DFT results

amorphous Si₃N₄ film surface with NH₂ and NH site densities of 4.3 and 4.3 nm⁻², respectively, reaction N-H* + Ru(EtCp)2 → N-Ru(EtCp)* + EtCpH (Ru(EtCp)2 = bis(ethylcyclopentadienyl)ruthenium) at a full inhibitor layer of pivalic acid (bound by tBuCOOH + NH2* → C5H9O2* + NH3; 3.4 per nm²), less one molecule per cell,, slab cell with a surface area of 1.16 nm² | r2SCAN+rVV10 (remark: not checked against measurements; a higher saddle may lie on the way; its edge-sharing tetrahedra may be unusually reactive; one patch of a glass that a learned potential made; the slab has a lower form) | transition-state energy relative to the separated reactants: 3.26 eV | activation barrier relative to the adsorbed state: 4.11 eV | change in transition-state energy due to the inhibitor (inhibited − uninhibited, most favorable site on each): 1.65 eV
cyclopentadiene/Ru(101̄1) adsorption system | rev-vdW-DF2 (remark: this method missed its lab check; some starts fell apart, so it may be short-lived) | E_ad (negative = bound): -2.74 eV | formation energy relative to CH₄(g) and H₂(g): 3.26 eV
Si(111) surface with each outermost Si atom capped by one Cl atom, reacted InMe3 (split into C2H6ClIn (with Cl from the slab, with no bond to the surface) and CH3 (on Si)), adsorbate coverage of 0.87 per nm² | r2SCAN on r2SCAN+rVV10 geometries (remark: other products may be lower) | ΔE_vac relative to the adsorbate-free surface: -0.03 eV
amorphous InGaZnO4 (cooled at 270 K/ps), Ga atom (bonded to 4 O; 3.93 Å from the defect) at an O vacancy holding two H (charge 0; as two H on metals; the missing O was bonded to 1 In, 1 Ga and 2 Zn; nearest metals Ga at 1.8 Å, Zn at 2.0 Å, In at 2.2 Å, Zn at 2.3 Å and In at 3.6 Å) | HSE06 on r2SCAN geometries (remark: such values missed their lab check; a learned potential made the glass) | ⁷¹Ga QCC (C_Q): -17.3 MHz
individual Ir adatom on Cu(111) at +3% (tensile) in-plane biaxial strain | r2SCAN+rVV10 (remark: functionals disagree on its spin) | nearest Cu neighbor distance at the minimum-energy binding site: 2.33 Å | vertical adatom height in the most favourable adsorption site, referenced to the clean surface's outermost atom: 1.67 Å | QTAIM (Bader) charge at the minimum-energy site: -0.44 e | Hirshfeld spin moment (absolute value) of the adsorbed atom at its global-minimum adsorption site: 1.07 Bohr magnetons
P42/mnm SnO₂ with [Nb_Sn] = 1.1×10²¹ cm⁻³ (4.17% of Sn sites), neutral dopants arranged periodically, fixed undoped r2SCAN cell, without spin-orbit interaction | HSE06 on r2SCAN geometries (remark: not checked against measurements; the conduction band edge is ill-defined) | change in energy on doping of the lowest component of the split majority-spin conduction band edge: 0.069 eV | spectral weight of the lowest CBM-derived majority-spin level: 40 % | doping-induced shift of the second-lowest sublevel of the split conduction band edge (majority spin): 0.224 eV | spectral weight of the second-lowest level into which the conduction band edge splits (majority spin): 55 %
second transition state in the aqueous cleavage of the Si-O bond of Si(OSiH3)2(OH)-OSiH3 (a cluster model of SiO2) by water (helped by H2PO4⁻), 3 further explicit waters, etchant at 1 mol/L, associative path; at this point: H transfer | ωB97M-V/SMD//B3LYP-D4 | Si-O Wiberg bond order (bond to the leaving group): 0.52 | IAO atomic charge at the Si centre: 1.86 e | leaving O atom charge (IAO): -0.99 e
SiF3CH3 adsorbed on Si-terminated NbSi2(10-12) | RPBE//rev-vdW-DF2 (remark: the same calculation in rev-vdW-DF2 missed its lab check) | E_ad (negative = bound): 0.09 eV | energy of formation from CH₄(g), SiH₄(g), HF(g) and H₂(g): -3.29 eV
m-Hf₀.₅Zr₀.₅O₂ (space group P21/c) with substitutional Sc at 6.25% of cation sites and F at 3.12% of anion sites, no applied stress, one SQS realization with cell contents Hf₁₅Zr₁₅Sc₂O₆₂F₂ | DFT (LDA) (remark: not checked against measurements) | shortest pseudocubic lattice parameter: 5.072 Å | second-longest pseudocubic lattice parameter: 5.151 Å | longest pseudocubic lattice constant: 5.232 Å
aqueous cleavage of the Si-O bond of SiF3-OB(OH)3⁻ (a cluster model of borosilicate glass) by F⁻, 3 additional explicit water molecules, 1 M etchant, associative mechanism | ωB97M-V/C-PCM//B3LYP-D4 (remark: this method missed its lab check; the change with temperature is unreliable; continuum solvation is poor at so high a charge) | log10(k_Eyring/s⁻¹) per bond at 80 °C with 1 mol/L etchant: 4.1
bare TiN(100), WOCl4 adsorbed, 1.16 nm² cell | transition-state theory on rev-vdW-DF2//r2SCAN+rVV10 (remark: not checked against measurements) | activation energy of non-dissociative desorption at 250 °C (Arrhenius): 4.34 eV | log10 of the rate constant for non-dissociative desorption in s⁻¹ at 150 °C: -33.1 | log10 of the rate constant for non-dissociative desorption in s⁻¹ at 250 °C: -23.2 | log10 of the rate constant for non-dissociative desorption in s⁻¹ at 350 °C: -16.5 | log10 of the rate constant for non-dissociative desorption in s⁻¹ at 450 °C: -11.7
molybdenum growth reaction MoF₅(gas) + 5/3 SiH₃CH₃(gas) → Mo(solid) + 5/3 SiF₃CH₃(gas) + 5/2 H₂(gas) | r2SCAN+rVV10//rev-vdW-DF2 (remark: this method missed its lab check, putting depositions too far uphill) | electronic contribution to the reaction energy: -6.44 eV | Δ_rG at 200 °C, p_i = 1 bar for every gas: -6.98 eV | Δ_rG at 300 °C, p_i = 1 bar for every gas: -7.09 eV | Δ_rG at 400 °C, p_i = 1 bar for every gas: -7.20 eV